Computed values

amorphous SiO₂ with 4.1 OH/nm², reaction [C7H18NO2Si]* + Ru(tmm)(CO)3 → [C7H18NO2Si]Ru(tmm)(CO)2* + CO (Ru(tmm)(CO)3 = tricarbonyl(trimethylenemethane)ruthenium) at a full inhibitor layer of (3-aminopropyl)triethoxysilane (bound by APTES + H* → SiC7H18NO2* + C2H6O; 1.4 per nm²), less one molecule per cell,, 1.45 nm² cell, gas at 10 Pa by transition-state theory on r²SCAN+rVV10 (remark: not checked against measurements; an unconfirmed saddle; one patch of a glass that a learned potential made; the slab has a lower form; with estimated vibrations) => log₁₀ of the Arrhenius prefactor for the surface reaction starting from the adsorbed state, in s⁻¹, at 250 °C 11.9, log10 of the first-order rate constant for reaction of the adsorbed species, in s⁻¹, at 250 °C -10.0
TiN(100) (clean surface), reaction AlMe2(OiPr) → AlMe(OiPr)* + Me* (AlMe2(OiPr) = isopropoxodimethylaluminium), 1.16 nm² cell, gas at 10 Pa by transition-state theory on r²SCAN+rVV10 (remark: this method missed its lab check on sticking probabilities; with estimated vibrations) => log₁₀ of the Arrhenius prefactor for the surface reaction starting from the adsorbed state, in s⁻¹, at 250 °C 12.0, log10 of the first-order rate constant for reaction of the adsorbed species, in s⁻¹, at 250 °C -7.1
bare Ru(0001), reaction [C4H7O2]* + HfCp(NMe2)3 → NMe2* + [C4H7O2]Hf(C5H5)(NMe2)2* (HfCp(NMe2)3 = (cyclopentadienyl)tris(dimethylamido)hafnium) at a full inhibitor layer of butanoic acid (bound by nPrCOOH → C4H7O2* + ½ H2; 6.3 per nm²), less one molecule per cell,, 1.57 nm² cell, gas at 10 Pa by transition-state theory on r²SCAN+rVV10 (remark: not checked against measurements; a structure isn't fully relaxed; a surface atom is drawn up, over an unknown barrier; from a constrained structure, not a true saddle; with estimated vibrations) => log₁₀ of the Arrhenius prefactor for the surface reaction starting from the adsorbed state, in s⁻¹, at 250 °C 8.4, log10 of the first-order rate constant for reaction of the adsorbed species, in s⁻¹, at 250 °C -55.1
clean W(110) surface, reaction Hf(MeCp)2Me(OMe) → Hf(MeCp)2(OMe)* + Me* (Hf(MeCp)2Me(OMe) = methoxo(methyl)bis(methylcyclopentadienyl)hafnium) at a full inhibitor layer of butylphosphonic acid (bound by BuPO3H2 → PC4H10O3* + ½ H2; 5.4 per nm²), less one molecule per cell,, 1.48 nm² cell, gas at 10 Pa by transition-state theory on r²SCAN+rVV10 (remark: not checked against measurements; from a constrained structure, not a true saddle; the inhibitors move aside, over an unknown barrier; the reference layer relaxed to a lower form; with estimated vibrations) => log₁₀ of the Arrhenius prefactor for the surface reaction starting from the adsorbed state, in s⁻¹, at 250 °C 9.7, log10 of the first-order rate constant for reaction of the adsorbed species, in s⁻¹, at 250 °C -49.8